According to LAK ΔSCF on r²SCAN geometries, a metal with a share of the trapped electrons at an O vacancy holding one H (charge -1; with two electrons trapped on metals) in amorphous multicomponent oxide with In, Ga and Zn cations in a mole ratio of 3:1:1 (remark: not checked against measurements; a learned potential made the glass; most sites may ionize in a larger cell; some sites include a lasting rearrangement of the glass; most sites are probably less stable than at charge +1) has an In 3d ΔBE spread (1σ over the 33 selected sites that are In) of 0.24 eV and a Zn 2p ΔBE spread (1σ over the 5 selected sites that are Zn) of 0.17 eV. At the HSE06 ΔSCF on r²SCAN geometries level, the nearest metal to an H on metal at interstitial H (charge -1) in amorphous multicomponent oxide with In, Ga and Zn cations in a mole ratio of 3:2:1 (remark: not checked against measurements; a learned potential made the glass; some sites aren't minima in HSE06; some sites include a lasting rearrangement of the glass; most sites probably have a lower form) shows an In 3d ΔBE spread (1σ over the 16 selected sites that are In) of 0.35 eV. According to r²SCAN ΔSCF, the metal atom (of those within 4 Å) whose 1s level changes most at an O vacancy (charge +2) in amorphous multicomponent oxide with In, Ga and Zn cations in a mole ratio of 1:1:4 (remark: not checked against measurements; a learned potential made the glass; some sites include a lasting rearrangement of the glass) has an In 3d ΔBE spread (1σ over the 6 selected sites that are In) of 0.15 eV and a Zn 2p ΔBE spread (1σ over the 17 selected sites that are Zn) of 0.27 eV.